Computed values

Task: estimate the DFT (r2SCAN) result for AlAgSi3O8 (#2).
Answer: hole Fröhlich coupling constant 17 and Fröhlich coupling constant αe 3.0

Q: What does DFT (r2SCAN) give for orthorhombic perovskite AlScO3?
A: The hole Fröhlich coupling constant is 3.2 and the Fröhlich coupling constant αe is 5.1.